[PBEsol on HSE06 bands+SOC] InBN2 (I-42d): electron mobility at 300 K (mean over directions) = 284.3 cm²/(V s), electron mobility at 300 K (in the basal plane) = 316.6 cm²/(V s), electron mobility at 300 K (along c) = 219.7 cm²/(V s), hole mobility at 300 K (mean over directions) = 61.18 cm²/(V s), hole mobility at 300 K (in the basal plane) = 66.68 cm²/(V s), hole mobility at 300 K (along c) = 50.18 cm²/(V s)
[DFT (r2SCAN)] Ni2PtAl3 (Cmmm): lowest optical phonon at the zone centre (negative if imaginary) = 94.36 cm⁻¹
[DFT (r2SCAN)] Pt2AlGe (Pmc21): volume = 16.0 Å³/atom
[SevenNet-0 (machine-learned potential)] PdAuAgIn (I-4m2), -2.4% biaxial strain parallel to (100): lowest optical phonon at the zone centre (negative if imaginary) = 71.40 cm⁻¹
[r2SCAN+rVV10] YCuOSe (P4/nmm): energy of formation = -2.23 eV/atom
[DFT-PBEsol] Ru2CuNi (Pmm2), on the lattice of Ru2PtNi: electron-phonon coupling constant λ = 0.356, electrons' mean free path at 300 K = 4.996 nm
[DFT-PBEsol] GaSc2Al3N6 (P3m1): elastic constant C33 = 543.2 GPa, elastic constant C44 = 142.7 GPa, Poisson's ratio (Hill average) = 0.222, longitudinal speed of sound in a polycrystal = 9.743 km/s, transverse speed of sound in a polycrystal = 5.827 km/s, elastic Debye temperature = 907.7 K
[PET-MAD-S 1.6 (machine-learned potential)] MgZn3SeS2Te (Amm2): shear modulus (Hill average) = 26.24 GPa, Young's modulus (Hill average) = 68.50 GPa, highest zone-centre vibration of the computed cell = 319.6 cm⁻¹, energy of mixing from MgZn3Se3Te and MgZn3S3Te in the Amm2 structure = 10.01 meV/atom, Poisson's ratio (Hill average) = 0.305, longitudinal speed of sound in a polycrystal = 4.628 km/s